a-BC:H (25 at.% B, 48 at.% C and 27 at.% H, ρ = 2.007 g/cm³) was studied in r²SCAN+rVV10 (remark: a learned potential made the glass), where its Young modulus equals 180 GPa, its mean coordination number ⟨r⟩ equals 3.66, its bond length averaged over all bonds equals 1.568 Å, its energy of formation equals 0.248 eV atom⁻¹ and its pressure P equals 4.2 GPa.
a-SiC:H (16 at.% Si, 36 at.% C and 48 at.% H, ρ = 1.594 g/cm³) was studied in r²SCAN+rVV10 (remark: a learned potential made the glass), where its Young modulus equals 53.5 GPa, its bond length averaged over all bonds equals 1.830 Å, its energy of formation equals -0.0262 eV atom⁻¹ and its pressure P equals -0.26 GPa.
Within r²SCAN+rVV10, a-SiC0.408 (ρ = 2.306 g/cm³) (remark: a learned potential made the glass) is found to have a Young modulus of 134 GPa, a bond length averaged over all bonds of 2.115 Å, an energy of formation of 0.297 eV atom⁻¹ and a pressure P of -5.3 GPa.
Within r²SCAN+rVV10, a-SiB:H (48 at.% Si, 29 at.% B and 23 at.% H, ρ = 2.258 g/cm³) (remark: a learned potential made the glass) is found to have a Young modulus of 119 GPa, a mean coordination number ⟨r⟩ of 4.72, a bond length averaged over all bonds of 2.086 Å, an energy of formation of 0.192 eV atom⁻¹ and a pressure P of 4.3 GPa.